ωB97M-V/SMD//B3LYP-D4 gives the aqueous reaction CH3C(O)OOH + GeF2(OH)(SiH3) → CH3COOH + GeF2(OH)(OSiH3) (undissociated molecules at 1 mol/L in pure water, no explicit solvent) (remark: checked against only a few measurements) a change in Gibbs energy on reaction at 25 °C of -418.8 kJ/mol and an electronic reaction energy of -426.5 kJ/mol.